Computed values

rev-vdW-DF2 gives the H2* + F* -> HF* + H* step on the Ru(0001) slab (remark: this method missed its lab check) an activation energy relative to the separately adsorbed reactants of 0.42 eV. r2SCAN+rVV10//rev-vdW-DF2 predicts that the elementary step cyclo[CCCCHCH(O)CH]* + O* -> cyclo[CCCCCH(O)CH]* + OH* on the Mo(110) surface (remark: the same calculation in rev-vdW-DF2 missed its lab check) has an activation energy relative to the separately adsorbed reactants of 1.76 eV.